a learned potential, on slabs that it relaxed and DFT didn't run on NaSbTa2 (space group #129) finished: area-weighted surface energy of the Wulff shape (MLIP-relaxed slabs, no DFT relaxation) = 0.59 J m-2, area fraction of the dominant facet family in the Wulff shape (MLIP-relaxed slabs, no DFT relaxation) = 64 %, flatness of the Wulff polyhedron based on surface slabs relaxed only with a machine-learned force field = 3.5, elongation of the Wulff polyhedron based on surface slabs relaxed by a machine-learned force field instead of DFT = 1, Wulff particle sphericity Ψ (surface slabs relaxed by a machine-learning force field, not DFT) = 0.69
a learned potential, on slabs that it relaxed and DFT didn't run on BaHf6N18Rb2Sc9 (space group #162) finished: area-weighted surface energy of the Wulff shape (MLIP-relaxed slabs, no DFT relaxation) = 0.66 J m-2, area fraction of the dominant facet family in the Wulff shape (MLIP-relaxed slabs, no DFT relaxation) = 66 %, flatness of the Wulff polyhedron based on surface slabs relaxed only with a machine-learned force field = 4.55, elongation of the Wulff polyhedron based on surface slabs relaxed by a machine-learned force field instead of DFT = 1, Wulff particle sphericity Ψ (surface slabs relaxed by a machine-learning force field, not DFT) = 0.60
a learned potential, on slabs that it relaxed and DFT didn't run on C9La4 (space group #220) finished: area-weighted surface energy of the Wulff shape (MLIP-relaxed slabs, no DFT relaxation) = 1.14 J m-2, area fraction of the dominant facet family in the Wulff shape (MLIP-relaxed slabs, no DFT relaxation) = 41 %, flatness of the Wulff polyhedron based on surface slabs relaxed only with a machine-learned force field = 1, elongation of the Wulff polyhedron based on surface slabs relaxed by a machine-learned force field instead of DFT = 1, Wulff particle sphericity Ψ (surface slabs relaxed by a machine-learning force field, not DFT) = 0.99
a learned potential, on slabs that it relaxed and DFT didn't run on RbZr8Cl8 (space group R-3m) finished: area-weighted surface energy of the Wulff shape (MLIP-relaxed slabs, no DFT relaxation) = 0.45 J m-2, area fraction of the dominant facet family in the Wulff shape (MLIP-relaxed slabs, no DFT relaxation) = 58 %, flatness of the Wulff polyhedron based on surface slabs relaxed only with a machine-learned force field = 3.93, elongation of the Wulff polyhedron based on surface slabs relaxed by a machine-learned force field instead of DFT = 1, Wulff particle sphericity Ψ (surface slabs relaxed by a machine-learning force field, not DFT) = 0.70
a learned potential, on slabs that it relaxed and DFT didn't run on Fe28Ga5Te8 (space group #83) finished: area-weighted surface energy of the Wulff shape (MLIP-relaxed slabs, no DFT relaxation) = 0.84 J m-2, area fraction of the dominant facet family in the Wulff shape (MLIP-relaxed slabs, no DFT relaxation) = 64 %, flatness of the Wulff polyhedron based on surface slabs relaxed only with a machine-learned force field = 1, elongation of the Wulff polyhedron based on surface slabs relaxed by a machine-learned force field instead of DFT = 1.52, Wulff particle sphericity Ψ (surface slabs relaxed by a machine-learning force field, not DFT) = 0.87
a learned potential, on slabs that it relaxed and DFT didn't run on K2Mo2O10W (space group #19) finished: area-weighted surface energy of the Wulff shape (MLIP-relaxed slabs, no DFT relaxation) = 0.35 J m-2, area fraction of the dominant facet family in the Wulff shape (MLIP-relaxed slabs, no DFT relaxation) = 62 %, flatness of the Wulff polyhedron based on surface slabs relaxed only with a machine-learned force field = 1.22, elongation of the Wulff polyhedron based on surface slabs relaxed by a machine-learned force field instead of DFT = 1.91, Wulff particle sphericity Ψ (surface slabs relaxed by a machine-learning force field, not DFT) = 0.84
a learned potential, on slabs that it relaxed and DFT didn't run on Mg4SeTe3 (space group #155) finished: area-weighted surface energy of the Wulff shape (MLIP-relaxed slabs, no DFT relaxation) = 0.30 J m-2, area fraction of the dominant facet family in the Wulff shape (MLIP-relaxed slabs, no DFT relaxation) = 33 %, flatness of the Wulff polyhedron based on surface slabs relaxed only with a machine-learned force field = 1.06, elongation of the Wulff polyhedron based on surface slabs relaxed by a machine-learned force field instead of DFT = 1, Wulff particle sphericity Ψ (surface slabs relaxed by a machine-learning force field, not DFT) = 0.93
a learned potential, on slabs that it relaxed and DFT didn't run on Ru3Sn2SrZr (space group #129) finished: area-weighted surface energy of the Wulff shape (MLIP-relaxed slabs, no DFT relaxation) = 0.86 J m-2, area fraction of the dominant facet family in the Wulff shape (MLIP-relaxed slabs, no DFT relaxation) = 67 %, flatness of the Wulff polyhedron based on surface slabs relaxed only with a machine-learned force field = 3.76, elongation of the Wulff polyhedron based on surface slabs relaxed by a machine-learned force field instead of DFT = 1, Wulff particle sphericity Ψ (surface slabs relaxed by a machine-learning force field, not DFT) = 0.68
a learned potential, on slabs that it relaxed and DFT didn't run on Cu3La2O6 (space group #65) finished: area-weighted surface energy of the Wulff shape (MLIP-relaxed slabs, no DFT relaxation) = 0.85 J m-2, area fraction of the dominant facet family in the Wulff shape (MLIP-relaxed slabs, no DFT relaxation) = 37 %, flatness of the Wulff polyhedron based on surface slabs relaxed only with a machine-learned force field = 1.75, elongation of the Wulff polyhedron based on surface slabs relaxed by a machine-learned force field instead of DFT = 1.14, Wulff particle sphericity Ψ (surface slabs relaxed by a machine-learning force field, not DFT) = 0.88
a learned potential, on slabs that it relaxed and DFT didn't run on C2SbZr3 (space group #194) finished: area-weighted surface energy of the Wulff shape (MLIP-relaxed slabs, no DFT relaxation) = 1.95 J m-2, area fraction of the dominant facet family in the Wulff shape (MLIP-relaxed slabs, no DFT relaxation) = 51 %, flatness of the Wulff polyhedron based on surface slabs relaxed only with a machine-learned force field = 1.13, elongation of the Wulff polyhedron based on surface slabs relaxed by a machine-learned force field instead of DFT = 1, Wulff particle sphericity Ψ (surface slabs relaxed by a machine-learning force field, not DFT) = 0.92
a learned potential, on slabs that it relaxed and DFT didn't run on CuMgP (space group #62) finished: area-weighted surface energy of the Wulff shape (MLIP-relaxed slabs, no DFT relaxation) = 1.05 J m-2, area fraction of the dominant facet family in the Wulff shape (MLIP-relaxed slabs, no DFT relaxation) = 27 %, flatness of the Wulff polyhedron based on surface slabs relaxed only with a machine-learned force field = 1, elongation of the Wulff polyhedron based on surface slabs relaxed by a machine-learned force field instead of DFT = 1.2, Wulff particle sphericity Ψ (surface slabs relaxed by a machine-learning force field, not DFT) = 0.94
a learned potential, on slabs that it relaxed and DFT didn't run on Er3Si2Zn6 (space group #166) finished: area-weighted surface energy of the Wulff shape (MLIP-relaxed slabs, no DFT relaxation) = 1.41 J m-2, area fraction of the dominant facet family in the Wulff shape (MLIP-relaxed slabs, no DFT relaxation) = 24 %, flatness of the Wulff polyhedron based on surface slabs relaxed only with a machine-learned force field = 1.07, elongation of the Wulff polyhedron based on surface slabs relaxed by a machine-learned force field instead of DFT = 1, Wulff particle sphericity Ψ (surface slabs relaxed by a machine-learning force field, not DFT) = 0.97
a learned potential, on slabs that it relaxed and DFT didn't run on Cu2Si2O5 (space group Aea2) finished: area-weighted surface energy of the Wulff shape (MLIP-relaxed slabs, no DFT relaxation) = 0.34 J m-2, area fraction of the dominant facet family in the Wulff shape (MLIP-relaxed slabs, no DFT relaxation) = 81 %, flatness of the Wulff polyhedron based on surface slabs relaxed only with a machine-learned force field = 7.83, elongation of the Wulff polyhedron based on surface slabs relaxed by a machine-learned force field instead of DFT = 1.26, Wulff particle sphericity Ψ (surface slabs relaxed by a machine-learning force field, not DFT) = 0.47
a learned potential, on slabs that it relaxed and DFT didn't run on Cu4KSn2 (space group #166) finished: area-weighted surface energy of the Wulff shape (MLIP-relaxed slabs, no DFT relaxation) = 0.75 J m-2, area fraction of the dominant facet family in the Wulff shape (MLIP-relaxed slabs, no DFT relaxation) = 34 %, flatness of the Wulff polyhedron based on surface slabs relaxed only with a machine-learned force field = 1.57, elongation of the Wulff polyhedron based on surface slabs relaxed by a machine-learned force field instead of DFT = 1, Wulff particle sphericity Ψ (surface slabs relaxed by a machine-learning force field, not DFT) = 0.92
a learned potential, on slabs that it relaxed and DFT didn't run on Al3CrO6 (space group #11) finished: area-weighted surface energy of the Wulff shape (MLIP-relaxed slabs, no DFT relaxation) = 1.22 J m-2, area fraction of the dominant facet family in the Wulff shape (MLIP-relaxed slabs, no DFT relaxation) = 52 %, flatness of the Wulff polyhedron based on surface slabs relaxed only with a machine-learned force field = 1.4, elongation of the Wulff polyhedron based on surface slabs relaxed by a machine-learned force field instead of DFT = 1.13, Wulff particle sphericity Ψ (surface slabs relaxed by a machine-learning force field, not DFT) = 0.81
a learned potential, on slabs that it relaxed and DFT didn't run on N5Zr4 (space group #87) finished: area-weighted surface energy of the Wulff shape (MLIP-relaxed slabs, no DFT relaxation) = 1.59 J m-2, area fraction of the dominant facet family in the Wulff shape (MLIP-relaxed slabs, no DFT relaxation) = 53 %, flatness of the Wulff polyhedron based on surface slabs relaxed only with a machine-learned force field = 1, elongation of the Wulff polyhedron based on surface slabs relaxed by a machine-learned force field instead of DFT = 1.01, Wulff particle sphericity Ψ (surface slabs relaxed by a machine-learning force field, not DFT) = 0.87